1. ScCoSi (Pnma), (100) surface, ending in Sc over Co: r2SCAN meta-GGA outer atoms move out from slab middle (Sc) -0.20 Å
2. Ca₅As₃(10-11) slab (P6₃/mcm), terminated by a half-occupied layer of Ca, with As beneath: r2SCAN+rVV10 outer atoms move out from slab middle (Ca) -0.46 Å
3. ZnNi2O4 (I41/a), (101) surface, ending in half a plane of Ni over Zn: r2SCAN meta-GGA outer atoms move out from slab middle (Ni) -0.04 Å
4. Sc₂Zn₃(021) slab (Cmcm), Zn-terminated, with Sc beneath: r2SCAN meta-GGA outer atoms move out from slab middle (Zn) -0.16 Å
5. Ti₃TaAl₂(10-10) slab (P-3m1), TiAl-terminated, with TiTa beneath: r2SCAN meta-GGA outer atoms move out from slab middle (Ti) 0.00 Å, outer atoms move out from slab middle (Al) -0.05 Å
6. MgAgAs-type ScAuSn(100) slab, terminated by a half-occupied layer of Au, with ScSn beneath: r2SCAN meta-GGA outer atoms move out from slab middle (Au) -0.47 Å
7. NiMnO₂F₂(010) slab (P2/c), terminated by 2 F, with Ni beneath: r2SCAN+U outer atoms move out from slab middle (F) -0.03 Å
8. Hf₆C₅N(131) slab (C2/m), Hf₆C₅N-terminated, with Hf₆C₅N beneath: r2SCAN meta-GGA outer atoms move out from slab middle (Hf) -0.10 Å, outer atoms move out from slab middle (C) -0.01 Å, outer atoms move out from slab middle (N) -0.05 Å
9. Bi6SnTe10 (R-3m), (0001) surface, ending in Te over Bi, Te, Bi, Te, Te, Bi, Te and Sn: r2SCAN+rVV10 outer atoms move out from slab middle (Te) 0.01 Å
10. Sc₂Cr₃Si₄(001) slab (P4₁2₁2), terminated by a half-occupied layer of Cr, with Sc beneath: r2SCAN meta-GGA outer atoms move out from slab middle (Cr) -0.12 Å
11. Ti₅C₄N(011) slab (Immm), terminated by a half-occupied layer of N, with Ti beneath: r2SCAN meta-GGA outer atoms move out from slab middle (N) -0.09 Å
12. Heusler Ni2ZrIn (Fm-3m), (100) surface, ending in half a plane of Ni over ZrIn: r2SCAN meta-GGA outer atoms move out from slab middle (Ni) -0.28 Å
13. SrHg2 (Imma), (011) surface, ending in Hg over Sr: r2SCAN meta-GGA outer atoms move out from slab middle (Hg) -0.15 Å
14. La₂Mg₄IrPd(010) slab (Amm2), La₂Mg₄IrPd-terminated, with La₂Mg₄IrPd beneath: r2SCAN meta-GGA outer atoms move out from slab middle (La) -0.10 Å, outer atoms move out from slab middle (Pd) -0.20 Å, outer atoms move out from slab middle (Ir) -0.33 Å
15. CrNb₃S₆(10-10) slab (P6₃22), terminated by a half-occupied layer of Nb₂S₄, with CrNb₂S₄ beneath: r2SCAN meta-GGA outer atoms move out from slab middle (Nb) -0.26 Å
16. CuGa₂O(SeO₃)₃(001) slab (Pmna), O-terminated, with Se beneath: r2SCAN meta-GGA outer atoms move out from slab middle (O) -0.17 Å